First-principles data

diamond cubic Si (Fd-3m), interstitial W, charge +1, spin 1/2, about C3v symmetry, nucleus: Si with 4 Si at 2.34 to 2.35 Å, 4.84 Å from the atom with the most spin
functional: PBEsol on HSE06 geometries
remark: sensitive to the k-mesh; rough, as it's sensitive to the k-mesh; the isotropic part lacks core polarization
isotropic part of the ²⁹Si hyperfine tensor: -21.4 MHz
anisotropic ²⁹Si hyperfine constant b (A∥ = a + 2b): -4.66 MHz

4H-SiC (P63mc), As on Si's site next to interstitial O, 4H polytype, charge 0, spin 1/2, on the quasi-cubic site of Si, about C1 symmetry, nucleus: Si with 4 C at 1.88 to 1.89 Å, 2.73 Å from the atom with the most spin
functional: HSE06
remark: this charge is never the stable one; probably depends on the cell's size; rough, as it's sensitive to the k-mesh; the isotropic part lacks core polarization
isotropic part of the ²⁹Si hyperfine tensor: -26.3 MHz
anisotropic ²⁹Si hyperfine constant b (A∥ = a + 2b): -1.84 MHz

α-quartz silicon(IV) oxide, H_i–P_Si center, charge +1, spin 1/2, about C1 symmetry, nucleus: Si with 4 O at 1.59 to 1.68 Å, 2.83 Å from the atom with the most spin
functional: HSE06
remark: this charge is never the stable one; the isotropic part lacks core polarization
isotropic part of the ²⁹Si hyperfine tensor: 3.04 MHz
anisotropic ²⁹Si hyperfine constant b (A∥ = a + 2b): -0.72 MHz

beta-trisilicon tetranitride, point defect Ta_i, charge -2, spin 1/2, about C1 symmetry, nucleus: Si with 4 N at 1.80 to 1.95 Å and 1 Ta at 2.46 Å, 2.46 Å from the atom with the most spin
functional: HSE06
remark: a lower, rearranged state exists; the isotropic part lacks core polarization
isotropic part of the ²⁹Si hyperfine tensor: 31.8 MHz
anisotropic ²⁹Si hyperfine constant b (A∥ = a + 2b): 1.23 MHz

zinc-blende SiGe (F-43m), Cu on Si's site, an ordered alloy, charge -2, spin 1/2, about Cs symmetry, nucleus: Si with 4 Ge at 2.39 to 2.41 Å, 5.96 Å from the atom with the most spin
functional: HSE06
remark: the isotropic part lacks core polarization
isotropic part of the ²⁹Si hyperfine tensor: -9.28 MHz
anisotropic ²⁹Si hyperfine constant b (A∥ = a + 2b): -2.02 MHz

sinoite (disilicon dinitride oxide), point defect Ti_Si, charge -2, spin 1, about C1 symmetry, nucleus: Si with 3 N at 1.64 to 1.76 Å and 1 O at 1.65 Å, 2.98 Å from the atom with the most spin, mean of 2 alike
functional: PBEsol on HSE06 geometries
remark: this charge is never the stable one; the ground state is unsure; the isotropic part lacks core polarization
isotropic part of the ²⁹Si hyperfine tensor: -13.0 MHz
anisotropic ²⁹Si hyperfine constant b (A∥ = a + 2b): 0.68 MHz

hafnium(IV) silicate (I4_1/amd, no. 141), point defect P_Si, charge 0, spin 1/2, about C2 symmetry, nucleus: Si with 4 O at 1.62 to 1.63 Å, 5.5 Å from the atom with the most spin, mean of 2 alike
functional: HSE06
remark: this charge is never the stable one; the isotropic part lacks core polarization
isotropic part of the ²⁹Si hyperfine tensor: -1.55 MHz
anisotropic ²⁹Si hyperfine constant b (A∥ = a + 2b): -0.20 MHz